Calculated properties

formula; system; theory; remark; binding energy (positive if bound) relative to a free N atom (charge +1 before and after) [eV]; binding energy (positive if bound) relative to a free N atom (charge 0 before and after) [eV]; binding energy (positive if bound) relative to a free N atom (Fermi level at the CBM of amorphous ZrO2) [eV]
V_O with added N near the a-ZrO2/a-SiO2 interface; 0.3 Å into the amorphous ZrO2 from interface 1; r²SCAN; "one site in one model; not checked against measurements"; 4.12; 5.05; 8.07